Computed values

RPBE on r2SCAN geometries run on Ti2AlN (space group P63/mmc), interstitial Cr finished: Cr magnetic moment = 2.09 μB
RPBE on r2SCAN geometries run on ScAl (space group Pm-3m), Cr migration by the vacancy mechanism, on Al's site, paired with a vacancy of Al finished: Cr magnetic moment in the lowest-energy configuration = 2.87 μB